We ran B3LYP-D4/C-PCM with no outer waters on aqueous-phase [Mn(C2H4NO2)2(H2O)2] (distorted octahedral, sextet, ligand bound by 2 amine N and 2 carboxyl O; ligand, in any protonation state: glycinate) and found that its Mn-O(carboxy) bond length is 2.174 Å, its Mn–N(amine) bond length is 2.258 Å and its Mn–O(water) bond distance is 2.272 Å.